First-principles data

a-InGaZnO (In:Ga:Zn = 1:1:2), O atom (bonded to 1 In, 1 Ga and 2 Zn; 2.91 Å from the defect) at an O vacancy (charge 0; the missing O was bonded to 1 Ga and 2 Zn; nearest metals Ga at 1.5 Å, Zn at 1.6 Å, Zn at 2.0 Å, Zn at 3.5 Å and Zn at 3.6 Å)
functional: HSE06 on r2SCAN geometries
remark: such values missed their lab check; a learned potential made the glass
¹⁷O quadrupole coupling C_Q (eQV_zz/h): 2.00 MHz

a-InGaZnO (In:Ga:Zn = 2:1:2), O atom (bonded to 1 In, 1 Ga and 1 Zn at 1.84 to 2.17 Å), undefected host, quenched structure no. 1
functional: r2SCAN
remark: such values missed their lab check; a learned potential made the glass
¹⁷O quadrupole coupling C_Q (eQV_zz/h): 3.56 MHz
EFG tensor asymmetry: 0.42

amorphous InGaZnO4 of low density (4.75 g/cm³), O atom (neighbours Ga at 1.82 Å (which has 4 O), Ga at 1.83 Å (4 O); 3.11 Å from the defect) at an O vacancy (charge 0; the missing O was bonded to 2 In, 1 Ga and 1 Zn; nearest metals Ga at 2.0 Å, Zn at 2.5 Å, In at 2.6 Å, In at 2.9 Å and Zn at 3.3 Å)
functional: r2SCAN
remark: such values missed their lab check; a learned potential made the glass
¹⁷O quadrupole coupling C_Q (eQV_zz/h): -5.73 MHz
EFG tensor asymmetry: 0.56

non-crystalline In-Ga oxide of metal composition In:Ga = 1:5, O atom (bonded to 3 Ga; 2.64 Å from the defect) at an O vacancy (charge +2; the missing O was bonded to 3 Ga; nearest metals Ga at 2.0 Å, Ga at 2.2 Å, Ga at 2.3 Å, Ga at 3.2 Å and Ga at 3.9 Å)
functional: LAK on r2SCAN geometries
remark: such values missed their lab check; a learned potential made the glass
¹⁷O quadrupole coupling C_Q (eQV_zz/h): 6.00 MHz

non-crystalline In-Zn oxide of metal composition In:Zn = 1:5, O atom (bonded to 1 In and 3 Zn at 1.96 to 2.23 Å) (the lower in coupling of 2 such), undefected host, quenched structure no. 2
functional: r2SCAN
remark: such values missed their lab check; a learned potential made the glass
¹⁷O quadrupole coupling C_Q (eQV_zz/h): -3.00 MHz
EFG tensor asymmetry: 0.68

amorphous In-Ga-Zn oxide (In:Ga:Zn = 1:1:4), O atom (neighbours Zn at 1.99 Å (which has 3 O), Zn at 2.00 Å (4 O), Zn at 2.03 Å (4 O), In at 2.10 Å (5 O); 3.02 Å from the defect) at interstitial H (charge -1; as H on metal; nearest metals Zn at 1.7 Å, Zn at 1.7 Å, In at 2.8 Å, Ga at 3.0 Å and Zn at 3.4 Å)
functional: HSE06 on r2SCAN geometries
remark: such values missed their lab check; a learned potential made the glass; usually not the lowest form at this charge
¹⁷O quadrupole coupling C_Q (eQV_zz/h): 2.76 MHz
EFG tensor asymmetry: 0.55

a-InGaZnO (In:Ga:Zn = 2:2:1), O atom (bonded to 2 In and 1 Ga at 1.89 to 2.09 Å), undefected host, quenched structure no. 2
functional: r2SCAN
remark: such values missed their lab check; a learned potential made the glass
¹⁷O quadrupole coupling C_Q (eQV_zz/h): 6.02 MHz
EFG tensor asymmetry: 0.32

non-crystalline In-Ga oxide of metal composition In:Ga = 1:1, O atom (bonded to 3 In and 1 Ga at 1.85 to 2.49 Å), undefected host, quenched structure no. 3
functional: r2SCAN
remark: such values missed their lab check; a learned potential made the glass
¹⁷O quadrupole coupling C_Q (eQV_zz/h): -3.45 MHz
EFG tensor asymmetry: 0.67

amorphous In-Ga-Zn oxide (In:Ga:Zn = 4:2:3), O atom (bonded to 1 In, 1 Ga and 1 Zn at 1.82 to 2.11 Å), defect-free, quenched sample 6
functional: LAK on r2SCAN geometries
remark: such values missed their lab check; a learned potential made the glass
¹⁷O quadrupole coupling C_Q (eQV_zz/h): 4.12 MHz

a-InGaZnO (In:Ga:Zn = 2:1:3), O atom (bonded to 1 In, 1 Ga and 1 Zn; 2.91 Å from the defect) at an O vacancy (charge 0; the missing O was bonded to 2 In, 1 Ga and 1 Zn; nearest metals In at 1.9 Å, In at 2.2 Å, Ga at 2.4 Å, Zn at 3.0 Å and Zn at 3.4 Å)
functional: HSE06 on r2SCAN geometries
remark: such values missed their lab check; a learned potential made the glass; includes a lasting rearrangement of the glass
¹⁷O quadrupole coupling C_Q (eQV_zz/h): -2.07 MHz

amorphous Ga-Zn oxide (Ga:Zn = 1:2), O atom (bonded to 1 Ga and 3 Zn; 2.99 Å from the defect) at interstitial H (charge -1; as H on metal; nearest metals Ga at 1.6 Å, Zn at 1.8 Å, Zn at 2.8 Å, Ga at 2.9 Å and Ga at 2.9 Å)
functional: LAK on r2SCAN geometries
remark: such values missed their lab check; a learned potential made the glass; usually not the lowest form at this charge
¹⁷O quadrupole coupling C_Q (eQV_zz/h): -2.29 MHz

amorphous In-Ga-Zn oxide (In:Ga:Zn = 2:1:1), O atom (bonded to 2 In and 1 Ga; 3.24 Å from the defect) at an O vacancy (charge 0; the missing O was bonded to 1 In, 1 Ga and 1 Zn; nearest metals Ga at 1.4 Å, In at 1.8 Å, Zn at 2.0 Å, In at 3.6 Å and In at 3.8 Å)
functional: LAK on r2SCAN geometries
remark: such values missed their lab check; a learned potential made the glass
¹⁷O quadrupole coupling C_Q (eQV_zz/h): 4.47 MHz

glassy In2O3, O atom (bonded to 3 In; 3.18 Å from the defect) at an O vacancy holding one H (charge +1; as H on metal; the missing O was bonded to 4 In; nearest metals In at 1.9 Å, In at 2.2 Å, In at 2.3 Å, In at 2.5 Å and In at 3.7 Å)
functional: HSE06 on r2SCAN geometries
remark: such values missed their lab check; a learned potential made the glass
¹⁷O quadrupole coupling C_Q (eQV_zz/h): 5.31 MHz

a-InGaZnO (In:Ga:Zn = 3:2:1), O atom (neighbours Ga at 1.80 Å (which has 4 O), In at 2.13 Å (6 O), In at 2.23 Å (5 O), Zn at 2.36 Å (4 O); 2.6 Å from the defect) at an O vacancy holding two H (charge 0; as two H on metals; the missing O was bonded to 2 In and 1 Zn; nearest metals In at 2.0 Å, Zn at 2.3 Å, In at 2.4 Å, Ga at 2.8 Å and Ga at 3.4 Å)
functional: HSE06 on r2SCAN geometries
remark: such values missed their lab check; a learned potential made the glass
¹⁷O quadrupole coupling C_Q (eQV_zz/h): -3.68 MHz
EFG tensor asymmetry: 0.74

amorphous In-Ga-Zn oxide (In:Ga:Zn = 5:1:6), O atom (bonded to 3 In and 1 Zn at 2.08 to 2.35 Å), defect-free, quenched sample 1
functional: r2SCAN
remark: such values missed their lab check; a learned potential made the glass
¹⁷O quadrupole coupling C_Q (eQV_zz/h): 3.44 MHz
EFG tensor asymmetry: 0.86

amorphous In-Ga-Zn oxide (In:Ga:Zn = 3:1:1), O atom (bonded to 2 In and 1 Zn at 1.96 to 2.22 Å), defect-free, quenched sample 4
functional: HSE06 on r2SCAN geometries
remark: such values missed their lab check; a learned potential made the glass
¹⁷O quadrupole coupling C_Q (eQV_zz/h): 5.11 MHz

non-crystalline In-Ga oxide of metal composition In:Ga = 1:2, O atom (bonded to 1 In and 2 Ga; to 1 In and 3 Ga without the defect; 3.40 Å from the defect) at interstitial H (charge -1; as a hydroxyl; nearest metals Ga at 2.3 Å, Ga at 2.6 Å, Ga at 2.7 Å, In at 2.8 Å and Ga at 3.1 Å)
functional: r2SCAN
remark: such values missed their lab check; a learned potential made the glass; metals trap two of the electrons, and in HSE06 such forms are almost never as stable as charge +1; includes a lasting rearrangement of the glass
¹⁷O quadrupole coupling C_Q (eQV_zz/h): 4.89 MHz
EFG tensor asymmetry: 0.39

non-crystalline In-Zn oxide of metal composition In:Zn = 5:1, O atom (bonded to 4 In; 3.80 Å from the defect) at an O vacancy holding one H (charge +1; as H on metal; the missing O was bonded to 4 In; nearest metals In at 2.2 Å, In at 2.3 Å, In at 2.5 Å, In at 2.7 Å and Zn at 2.9 Å)
functional: HSE06 on r2SCAN geometries
remark: such values missed their lab check; a learned potential made the glass
¹⁷O quadrupole coupling C_Q (eQV_zz/h): -2.54 MHz

amorphous In-Ga-Zn oxide (In:Ga:Zn = 3:1:2), O atom (bonded to 2 In, 1 Ga and 1 Zn at 1.95 to 2.43 Å), defect-free, quenched sample 2
functional: r2SCAN with semicore states
remark: such values missed their lab check; a learned potential made the glass
¹⁷O quadrupole coupling C_Q (eQV_zz/h): 2.59 MHz

amorphous In-Ga-Zn oxide (In:Ga:Zn = 1:4:1), O atom (bonded to 2 In, 1 Ga and 1 Zn at 2.07 to 2.25 Å), defect-free, quenched sample 1
functional: r2SCAN with semicore states
remark: such values missed their lab check; a learned potential made the glass
¹⁷O quadrupole coupling C_Q (eQV_zz/h): -1.64 MHz

amorphous In-Ga-Zn oxide (In:Ga:Zn = 1:3:2), O atom (bonded to 1 In, 1 Ga and 1 Zn at 1.87 to 2.10 Å), defect-free, quenched sample 3
functional: HSE06 on r2SCAN geometries
remark: such values missed their lab check; a learned potential made the glass
¹⁷O quadrupole coupling C_Q (eQV_zz/h): 4.68 MHz

amorphous In-Zn oxide (In:Zn = 1:1), O atom (bonded to 4 Zn at 1.89 to 2.00 Å), defect-free, quenched sample 1
functional: HSE06 on r2SCAN geometries
remark: such values missed their lab check; a learned potential made the glass
¹⁷O quadrupole coupling C_Q (eQV_zz/h): 1.00 MHz

glassy Ga2O3, O atom (bonded to 3 Ga; 2.67 Å from the defect) (the higher in coupling of 2 such) at an O vacancy holding two H (charge 0; as two H on metals; the missing O was bonded to 3 Ga; nearest metals Ga at 1.8 Å, Ga at 1.8 Å, Ga at 2.5 Å, Ga at 3.1 Å and Ga at 3.5 Å)
functional: r2SCAN
remark: such values missed their lab check; a learned potential made the glass
¹⁷O quadrupole coupling C_Q (eQV_zz/h): 5.73 MHz
EFG tensor asymmetry: 0.43